Computed values

crystal  space group  method  result
VTe2  R-3m  r2SCAN+rVV10  layer ionisation energy 5.32 eV; layer electron affinity 4.97 eV; layer net moment 1 μB per formula unit; layer thickness between outermost nuclei 3.47 Å; layer spacing in the crystal 6.90 Å; shortest contact between layers 4.03 Å
orthorhombic WO2Cl2  No. 26  r2SCAN+rVV10  layer ionisation energy 8.39 eV; layer electron affinity 5.86 eV; layer thickness between outermost nuclei 4.53 Å; layer strain when freed 0.0 %; layer spacing in the crystal 7.98 Å; shortest contact between layers 3.45 Å
monoclinic Pt2Te3S  No. 12  r2SCAN+rVV10  layer ionisation energy 4.88 eV; layer electron affinity 4.38 eV; layer thickness between outermost nuclei 3.52 Å; layer strain when freed -0.4 %; layer spacing in the crystal 6.10 Å; shortest contact between layers 3.71 Å
orthorhombic YTeCl  No. 59  r2SCAN+rVV10  layer ionisation energy 5.60 eV; layer electron affinity 4.01 eV; layer thickness between outermost nuclei 5.71 Å; layer spacing in the crystal 7.84 Å; shortest contact between layers 3.89 Å